First-principles data

| Compound | Space group | Case | Theory | Remark | HSE06 mean hole effective mass m$_{h}$* [m0] |
|---|---|---|---|---|---|
| BeRb$_{4}$P$_{2}$ | R$\bar{3}$m, rhombohedral | - | HSE06 with spin-orbit coupling where it matters, averaged at 300 K, over all directions | - | 2.56 |
| SnBeAsP | Cc, monoclinic | - | HSE06 with spin-orbit coupling where it matters, averaged at 300 K, over all directions | - | 0.296 |
| SnCdRb$_{2}$O$_{4}$ | I$\bar{4}$, tetragonal | - | HSE06 with spin-orbit coupling where it matters, averaged at 300 K, over all directions | - | 2.52 |
| HfS$_{3}$ | P2$_{1}$/m, monoclinic | - | HSE06 with spin-orbit coupling where it matters, averaged at 300 K | - | 0.87 |
| Sr2Zn3O5 | Immm | - | HSE06 with spin-orbit coupling where it matters, averaged at 300 K, over all directions | - | 1.31 |
| BeZn$_{2}$O$_{3}$ | Imm2, orthorhombic | - | HSE06 with spin-orbit coupling where it matters, averaged at 300 K, over all directions | - | 1.20 |
| BaYAgTe3 | Cmcm | - | HSE06 with spin-orbit coupling where it matters, averaged at 300 K, over all directions | - | 0.36 |
| monoclinic ScOF | P2$_{1}$/c, monoclinic | - | HSE06 with spin-orbit coupling where it matters, averaged at 300 K, over all directions | - | 1.65 |
| InAgCaSe$_{3}$ | Cm, monoclinic | - | HSE06 with spin-orbit coupling where it matters, averaged at 300 K, over all directions | - | 0.76 |
| Cu2MgGeTe4 | I-42m | carriers: holes | HSE06 with spin-orbit coupling where it matters, averaged at 300 K, over all directions | - | 0.45 |
| AlCdCuS$_{3}$ | Cm, monoclinic | - | HSE06 with spin-orbit coupling where it matters, averaged at 300 K, over all directions | - | 0.84 |
| Zn$_{8}$Tm$_{2}$Ba$_{2}$O$_{13}$ | Cm, monoclinic | - | HSE06 with spin-orbit coupling where it matters, averaged at 300 K, over all directions | without spin-orbit coupling | 2.06 |